Computed values

NbTi3N4 (P63/mmc); r²SCAN; density ρ 6.21 g/cm^3; energy relative to competing phases 9 meV per atom; cohesion energy 6.73 eV atom⁻¹; electronic DOS g(EF) 0.49 per eV per atom
Lu3BS6 (Cmc21); r²SCAN+D3; density ρ 6.04 g/cm^3; energy relative to competing phases 50 meV per atom
HfGeTe (P4/nmm); r²SCAN+D4; density ρ 9.03 g/cm^3; electronic DOS g(EF) 0.197 per eV per atom; vs measured: density = 9.88 g/cm³ (tetragonal, X-ray density)
HgCdTe2 (P3m1); r²SCAN; density ρ 6.66 g/cm^3; energy relative to competing phases 9 meV per atom; cohesion energy 1.89 eV atom⁻¹
Zn17Cd3O20 (Pmm2); PBE0; density ρ 5.88 g/cm^3; energy relative to competing phases 27 meV per atom
NbAgO3 (R3c); LAK; density ρ 6.45 g/cm^3; vs measured: NbAgO3 (phase not stated): density = 6.8 g/cm³ (theoretical (X-ray) density)
NpCaO4 (C2/m); r²SCAN+U; density ρ 7.40 g/cm^3; energy relative to competing phases 23 meV per atom
double perovskite RuErBa2O6; r²SCAN; density ρ 7.39 g/cm^3; energy relative to competing phases -76 meV per atom